Calculated properties

Compound  Space group  Method  Remark  Result
Hf3MnPt12  P4/mmm  Meep, on r2SCAN  -  wire-grid extinction ratio at 365 nm 37.1 dB; wire-grid transmittance at 365 nm 66 %
tetragonal AgCuHgSiS4  No. 82  r2SCAN+rVV10  -  lattice thermal conductivity in its best direction at 300 K by the Boltzmann equation in r2SCAN 0.83 W/(m K)
Ta5Si3N  P63/mcm  r2SCAN, intrinsic part, bands filled at 300 K  -  spin Hall conductivity in r2SCAN with the spin along its own flow 18 ħ/e S/cm; spin Hall conductivity in r2SCAN -396 ħ/e S/cm
orthorhombic BaSm2O4  No. 62  r2SCANh  without LO-TO splitting  highest zone-center phonon 575 cm-1